compound  space group  system  theory  remark  E_form [eV/atom]
Sr2HfZrSb4  P2/m  -  PET-MAD-S 1.6 (machine-learned potential)  -  -1.0
CSi2  P3m1  -  LDA  doubtful: it includes the strain energy of another functional's geometry  0.2
Sr₂BiSbO₂S₃  P1̄  P1̄-ordered, unlike-pair fraction 60%  PBEsol  doubtful: it relaxed to a cell whose proportions differ from the given one's by over 8%  -1.6
distorted 1T-niobium ditelluride  -  -  rev-vdW-DF2  -  -0.5
CuAuBiSn₂  P3m1  -  PET-OMat-S (machine-learned potential)  -  0.0
Sr₂NiH₄  I4/mmm  -  LDA  doubtful: it includes the strain energy of another functional's geometry  -0.5
NbWCo₆  P3̄m1  -  PBEsol  -  -0.2
HfCr₆P₄  P6̄m2  -  PBEsol  -  -0.6